Computed values

| crystal | symmetry | system | method | remark | result |
|---|---|---|---|---|---|
| Rh$_5$Sr$_8$ | Pm$\bar{3}$m, no. 221 | (100) slab, outermost layer 4 Sr, subsurface 3 Rh and, on the other side, outermost layer 2 Rh, subsurface 4 Sr | r2SCAN meta-GGA | - | mean surface energy 0.80 J/m²; mean tensile surface stress averaged over directions -1.2 N/m |
| CdGe$_2$Y$_2$ | P4/mbm, no. 127 | (100) slab, outermost layer a half layer of Cd, subsurface Ge | r2SCAN meta-GGA | - | tensile surface stress averaged over directions 0.5 N/m |
| monoclinic hafnium oxide | P2$_1$/c, no. 14 | substitutional carbon on the oxygen site next to substitutional sulfur on the oxygen site | HSE06 hybrid DFT | a level of C_O–S_O may be missing | transition level above valence band (+2/+1) 2.64 eV; transition level below conduction band (+2/+1) 3.05 eV; transition level above valence band (+1/0) 3.03 eV; transition level below conduction band (+1/0) 2.65 eV; transition level above valence band (0/-2) 3.83 eV; transition level below conduction band (0/-2) 1.86 eV |
| GaInS$_3$ | Cmc2$_1$, no. 36 | sulfur-on-indium antisite | r2SCAN+rVV10 with HSE06 band edges | - | emission width at 300 K (electron capture at charge 0) 0.46 eV |
| wurtzite aluminum antimonide | - | aluminum-on-antimony antisite | HSE06 hybrid DFT | - | transition level above valence band (-1/-2) 0.83 eV; transition level below conduction band (-1/-2) 0.81 eV |
| Ti$_2$In$_{0.5}$Al$_{0.5}$N | P6$_3$/mmc, no. 194 | chemically disordered alloy | r2SCAN meta-GGA | - | mixing energy 6.9 meV/atom; interaction parameter 0.111 eV per shared site; density 5.48 g/cm³; volume above Vegard's law 0.1 % |
| In$_3$Ru | P4$_2$/mnm, no. 136 | (001) slab, outermost layer a half layer of In, subsurface RuIn | r2SCAN meta-GGA | - | work function 4.4 eV |
| AgCuZn$_2$ | P4/mmm, no. 123 | (100) slab, outermost layer CuAg, subsurface 2 Zn and, on the other side, outermost layer 2 Zn, subsurface CuAg | r2SCAN meta-GGA | - | mean surface energy 1.37 J/m²; mean tensile surface stress averaged over directions 0.9 N/m |